At the CCSD(T)//ωB97X-D3(BJ) level, gaseous FeBr(CO)3 (name: bromotricarbonyliron) (remark: not checked against measurements; spin-contaminated) shows an anion VDE of 3.12 eV.
At the r2SCAN-D4//ωB97X-D3(BJ) level, gaseous Cu(dmae)2 (name: bis(2-dimethylaminoethoxo)copper) (remark: not checked against measurements; the double hybrid and the other functionals disagree) shows a VDE (rearranged anion) of 2.19 eV.
According to ωB97M-V//ωB97X-D3(BJ), gaseous TeCl(NHtBu) (name: (tert-butylamido)chlorotellurium) (remark: not checked against measurements; spin-contaminated) has an anion VDE of 3.00 eV.